Formula & Symmetry & Theory & Remark & Result \\
\hline
monoclinic SnPb2CaTe4 & #10 & DFT (LDA) & doubtful & directionally averaged hole effective mass (harmonic mean) 0.090 m₀ \\
monoclinic Ca2O2BrCl & #12 & rVV10 & doubtful & directionally averaged hole effective mass (harmonic mean) 2.464 m₀ \\
rhombohedral AlCdSbSe & #160 & DFT-r2SCAN & - & directionally averaged hole effective mass (harmonic mean) 0.209 m₀; VRH shear modulus G 23.84 GPa; polycrystalline Young's modulus (Hill) 62.19 GPa; second-order elastic constant C11 88.92 GPa; second-order elastic constant C12 35.21 GPa \\
monoclinic NbTaY2O8 & #3 & DFT (LDA) & - & directionally averaged hole effective mass (harmonic mean) 1.793 m₀ \\
SrCaAuP & F-43m & DFT-r2SCAN & - & directionally averaged hole effective mass (harmonic mean) 0.160 m₀ \\
monoclinic Sc2CaSrP2O2 & #6 & SG4 & - & directionally averaged hole effective mass (harmonic mean) 0.471 m₀; VRH shear modulus G 12.73 GPa; polycrystalline Young's modulus (Hill) 35.38 GPa; Γ-point frequency of the computational cell's topmost phonon branch 584.5 cm^-1; VRH Poisson's ratio 0.389; vL (polycrystal) 4.881 km/s \\
monoclinic BaGeS2 & #6 & PBEsol+D3 & - & directionally averaged hole effective mass (harmonic mean) 0.860 m₀ \\
orthorhombic CdBePo2 & #31 & DFT-r2SCAN & doubtful: two programs disagree under PBEsol & directionally averaged hole effective mass (harmonic mean) 0.129 m₀ \\
tetragonal AuCs3I2 & #139 & N12 & - & directionally averaged hole effective mass (harmonic mean) 1.429 m₀; VRH shear modulus G 4.04 GPa; polycrystalline Young's modulus (Hill) 10.29 GPa; second-order elastic constant C11 12.76 GPa; second-order elastic constant C12 7.81 GPa \\
Mg5Hg3S8 & P3m1 & DFT-r2SCAN & - & directionally averaged hole effective mass (harmonic mean) 0.438 m₀ \\
Pt4Se3S5 & Pm & rev-vdW-DF2 & - & directionally averaged hole effective mass (harmonic mean) 1.135 m₀; ΔH_mix relative to PtS2 (R-3m) and PtSe2 (R-3m) 5.120 meV/atom \\
trigonal MgLiNaTe2 & #156 & DFT-r2SCAN & - & directionally averaged hole effective mass (harmonic mean) 0.705 m₀ \\